Computed values

crystal, system, method, remark, "change in ionization potential relative to the bare film (from the bulk VBM, averaged over both surfaces) [eV]"
"freestanding HfO2 membrane with (100) faces and 6 cation layers, derived from the polar oIII polymorph (Pca2_1)", "P ∥ c, 1 × (O → NH) per face, 25 Å² cell", HSE06 on r²SCAN+rVV10 geometries, not checked against measurements; the bare film is only metastable; sensitive to the arrangement of H, -1.12